First-principles data

formula & system & method & remark & preferred charge state for a Fermi level at the valence band top of amorphous Al$_2$O$_3$ [e] & thermodynamically stable charge state for E$_F$ at the a-Al$_2$O$_3$ CBM [e] \\
\hline
Si substituting for Al near the a-Al$_2$O$_3$/a-SiO$_2$ interface & 4.9 Å into the amorphous Al2O3 from interface 2, at a site bonded to 5 O & TASK & one site in one model; shallow levels aren't counted; includes a wider rearrangement of the stack & 1 & -1 \\